Compound; Space group; Functional; Result
PtZn4Co4; Cm; PBEsol; "theoretical density 10.56 g/cm^3; mean nearest-neighbour distance 2.501 Å; lattice constant a 10.91 Å; b 3.639 Å; lattice constant c 7.697 Å; lattice parameter β (conventional cell) 134.6 deg"
Sr4Ca4SiGe3; I4mm; r2SCAN; "theoretical density 3.315 g/cm^3; mean nearest-neighbour distance 3.070 Å; lattice constant a 7.001 Å; lattice constant c 15.47 Å; mean separation ⟨d⟩ between germanium and its 5 closest neighbors 3.059 Å; mean separation ⟨d⟩ between silicon and its 5 closest neighbors 3.055 Å"
Ag6 Br1 Cl1 Se6 Te2; R3m; HSE06; "theoretical density 5.337 g/cm^3; mean nearest-neighbour distance 2.588 Å; lattice constant a 8.201 Å; lattice constant c 23.90 Å; mean separation ⟨d⟩ between bromine and its 3 closest neighbors 2.772 Å; mean separation ⟨d⟩ between chlorine and its 3 closest neighbors 2.641 Å"
Al2 Cl2 S1 Se1; Pm; HSE06+D3; "theoretical density 2.579 g/cm^3; mean nearest-neighbour distance 2.171 Å; mean separation ⟨d⟩ between sulfur and its 3 closest neighbors 2.309 Å; mean separation ⟨d⟩ between selenium and its 3 closest neighbors 2.421 Å"
Eu2 Ir1 Pt3; R-3m; PBEsol; "theoretical density 16.19 g/cm^3; mean nearest-neighbour distance 2.847 Å; lattice constant a 5.386 Å; lattice constant c 13.25 Å; mean separation ⟨d⟩ between platinum and its 6 closest neighbors 2.695 Å; mean separation ⟨d⟩ between iridium and its 6 closest neighbors 2.700 Å"
Mg1 Pb1 Se1 Te1; P-1; HSE06; "theoretical density 6.629 g/cm^3; mean nearest-neighbour distance 2.923 Å; mean separation ⟨d⟩ between tellurium and its 6 closest neighbors 3.069 Å"
Ba1 La1 O8 Ru1 Sr2 Zn1; Amm2; HSE06; "theoretical density 6.203 g/cm^3; mean nearest-neighbour distance 2.124 Å; lattice constant a 5.569 Å; b 5.605 Å; lattice constant c 12.79 Å; mean nearest-neighbour (NN) separation for strontium 2.495 Å"
Al3GaP3Sb; Amm2; HSE06; "theoretical density 3.376 g/cm^3; mean nearest-neighbour distance 2.407 Å; lattice constant a 3.988 Å; b 7.990 Å; lattice constant c 11.28 Å; mean separation ⟨d⟩ between aluminum and its 4 closest neighbors 2.443 Å"
Bi1 P1 Pd4; Cm; r2SCAN; "theoretical density 10.71 g/cm^3; mean nearest-neighbour distance 2.453 Å; lattice constant a 18.05 Å; b 3.433 Å; lattice constant c 6.669 Å; lattice parameter β (conventional cell) 92.71 deg"
Hf1 Sn1 Ta1 W1; Pm; PBEsol; "theoretical density 14.51 g/cm^3; mean nearest-neighbour distance 2.791 Å; mean separation ⟨d⟩ between tungsten and its 8 closest neighbors 2.838 Å; mean separation ⟨d⟩ between tantalum and its 8 closest neighbors 2.844 Å"
Zn2In4Se5S3; Pm; rev-vdW-DF2; "theoretical density 5.072 g/cm^3; mean nearest-neighbour distance 2.518 Å; lattice constant a 6.925 Å; b 4.002 Å; lattice constant c 12.97 Å; lattice parameter β (conventional cell) 100.1 deg"
Al2 As3 B4 P1 Sb2; Cm; HSE06; "theoretical density 4.652 g/cm^3; mean nearest-neighbour distance 2.169 Å; lattice constant a 19.35 Å; b 3.667 Å; lattice constant c 6.352 Å; lattice parameter β (conventional cell) 109.2 deg"
Co1 Ni6 Pt1; P-6m2; r2SCAN; "theoretical density 11.16 g/cm^3; mean nearest-neighbour distance 2.488 Å; lattice constant a 5.034 Å; lattice constant c 4.108 Å; mean separation ⟨d⟩ between platinum and its 12 closest neighbors 2.527 Å; mean separation ⟨d⟩ between cobalt and its 12 closest neighbors 2.514 Å"
Hf2 Ir3 Ru3 Sc3 Zr1; Imm2; r2SCAN; "theoretical density 12.04 g/cm^3; mean nearest-neighbour distance 2.786 Å; lattice constant a 4.569 Å; b 13.70 Å; lattice constant c 6.450 Å; mean separation ⟨d⟩ between zirconium and its 8 closest neighbors 2.802 Å"
Br4 Cl2 Ir1 Li2; P-1; r2SCAN+D3(BJ); "theoretical density 4.833 g/cm^3; mean nearest-neighbour distance 2.433 Å; lattice constant a 6.357 Å; b 6.368 Å; lattice constant c 6.852 Å; mean separation ⟨d⟩ between chlorine and its 3 closest neighbors 2.432 Å"
F10 Rb4 Ti1 V1; C2/m; PBEsol; "theoretical density 3.584 g/cm^3; mean nearest-neighbour distance 2.145 Å; lattice constant a 7.471 Å; b 11.63 Å; lattice constant c 7.469 Å; lattice parameter β (conventional cell) 115.8 deg"